First-principles data

Q: What does DFT (r2SCAN) give for NaV2Br8 (C2/m)?
A: The Dsw is 182 meV Å² and the micromagnetic exchange constant is 0.61 pJ/m.